DFT results

When a Zn atom (bonded to 5 O at 2.05 to 2.11 Å) in a-InGaZnO₄ (cooling rate 270 K/ps) (defect-free, quenched sample 7) is calculated with r2SCAN with semicore states (remark: such values missed their lab check; a learned potential made the glass), the quadrupole coupling C_Q of ⁶⁷Zn is 15.0 MHz.